Q: What does r²SCAN+D3(BJ)-ATM give for tetragonal Al4InSb5 [I-4m2] (remark: without LO-TO splitting)?
A: The highest optical phonon frequency at Γ is 339 cm-1.